DFT results

ordered Ga0.75Al0.25As in P3m1, +2.4% uniaxial strain parallel to [0001]; DFT-LDA; calculated smallest direct gap 0.485 eV; vs measured: Ga0.75Al0.25As (alloy, F-43m): band gap = 1.81 eV (film, 300 K, direct, reflectivity)
Ba2CaWO6 in I4/m, +2.4% biaxial strain in the (110) plane; GGA-PBE (remark: doubtful); hole mass (harmonic mean over directions) 7.001 m_e
lead hafnate in Pbam; r2SCAN meta-GGA (remark: doubtful); hole mass (harmonic mean over directions) 0.733 m_e
HfZr2TiSi4 in Pmm2, pressure: 3 GPa; SCAN; density of states within about 0.2 eV of the Fermi level 0.373 states/eV per atom
Al3NSb2 in P3m1; MACE-MPA-0 (machine-learned potential) (remark: doubtful: it relaxed to a cell whose proportions differ from the given one's by over 8%); volume 21.7 Å³ per atom
NiPt3Ge2Si2 in Pm; vdW-DF-cx; volume 15.2 Å³ per atom
Fe3TlSe3 in P63/m, spins alternating (0001) planes; GGA-PBE; density of states within about 0.4 eV of the Fermi level 0.840 states/eV per atom; largest spin moment on one atom 2.187 μB; energy relative to the ferromagnetic start 107.9 meV per Fe atom
TiMoCoAl in F-43m; PET-OMat-S (machine-learned potential); bulk modulus 155 GPa